Nb2Zn in I4/mcm; PBEsol; basal-plane resistivity scaling figure of merit (ρ0λ) 14.76 10⁻¹⁶ Ω m²; product of resistivity and electron mean free path along the c direction 8.266 10⁻¹⁶ Ω m²; Poisson's ratio from the Hill-averaged bulk and shear moduli 0.284; longitudinal wave velocity of the polycrystalline aggregate 5.886 km/s; transverse elastic wave velocity in the polycrystal 3.234 km/s; ΘD (elastic) 423.0 K
bcc Mo, +1.6% (111) biaxial strain; r2SCAN; basal-plane resistivity scaling figure of merit (ρ0λ) 6.400 10⁻¹⁶ Ω m²; product of resistivity and electron mean free path along the c direction 6.416 10⁻¹⁶ Ω m²; mean in-plane stress σ∥ (positive = tensile) 6.471 GPa
Hf2TaAl in P4/mmm; r2SCAN; basal-plane resistivity scaling figure of merit (ρ0λ) 15.27 10⁻¹⁶ Ω m²; product of resistivity and electron mean free path along the c direction 9.378 10⁻¹⁶ Ω m²
NbAuAl2 in P4/mmm; r2SCAN; basal-plane resistivity scaling figure of merit (ρ0λ) 17.10 10⁻¹⁶ Ω m²; product of resistivity and electron mean free path along the c direction 12.87 10⁻¹⁶ Ω m²